Ag4CaSr5Zn2 (C2/m, #12), at 2 GPa by DFT (r2SCAN) → lattice parameter along the a axis 10.70 Å, unit-cell parameter b 7.518 Å, unit-cell edge length c 8.534 Å, crystal density 5.305 g/cm^3, average nearest-neighbor distance 3.216 Å, minimum first-shell coordination distance d_min of Zn 3.268 Å
GePb4Sn3 (Amm2, #38), -0.8% biaxial strain in the (010) plane by r2SCAN+SOC → atomic volume 37 Å3/atom
O3SrTi (P21/m, #11), -3% uniaxial strain along [001] by DFT-PBEsol → E_strain 2.767 meV atom⁻¹, tension-positive uniaxial stress -1.779 GPa
Al2BPAs2 (P3m1) by DFT (r2SCAN) → lattice parameter along the a axis 3.758 Å, unit-cell edge length c 9.384 Å, crystal density 3.553 g/cm^3, average nearest-neighbor distance 2.252 Å, minimum first-shell coordination distance d_min of P 2.252 Å, maximum distance from P to its first-shell neighbors 2.363 Å
Al2N4ScY (P2/m, #10) by DFT-PBEsol → hole effective mass mh* harmonically averaged over directions 0.468 m₀, arithmetic mean of the Voigt and Reuss shear moduli 128.3 GPa, Hill Young's modulus EH 320.9 GPa, Poisson's ratio (Hill) 0.250, vL (polycrystal) 8.954 km/s
MgPb2Se4Sn (P2/m, #10), +1.5% uniaxial strain along [010] by hybrid DFT (HSE06) → computed bandgap 0.2 eV
Cs2LiScCl6 (Fm-3m) by hybrid DFT (HSE06) → lattice parameter along the a axis 10.34 Å, crystal density 3.186 g/cm^3, average nearest-neighbor distance 2.750 Å
BaMnSn (P4/nmm, #129) by optPBE-vdW → atomic volume 31 Å3/atom